Computed values

compound  symmetry  system  theory  result
SnP  I4mm  -1% biaxial strain in the (001) plane  PBE  cell volume per atom 22.5 Å³/atom
YScIn2N4  Imma, No. 74  ordered Imma structure with 46% unlike-atom pairs  MACE-MPA-0 (machine-learned potential)  cell volume per atom 13.1 Å³/atom
VTaO4  Cmmm, No. 65  +1% (100) biaxial strain  r2SCAN  near-Fermi-level density of states (DOS, window half-width ≈ 0.2 eV) 0.446 states/eV per atom; near-EF spin polarization 99.99 %; largest atomic spin magnetic moment 1.851 Bohr magnetons
In2GaAlO6  R3, No. 146  +2.25% uniaxial strain parallel to [0001]  PBE  mean strain normal to the load axis -0.498 %